First-principles data

Task: estimate the PBEsol result for BeNi (Pm-3m).
Answer: average DOS within approximately ±0.2 eV of the Fermi level 0.474 states/eV per atom and mean Fermi velocity ⟨v_F⟩ 4.593 10⁵ m/s

Task: estimate the PBEsol result for a (11-20)-oriented surface of LaNi₂Si (lanthanum nickel silicide) (R-3m) (6.0 Å film).
Answer: surface energy per unit area 1.63 J/m²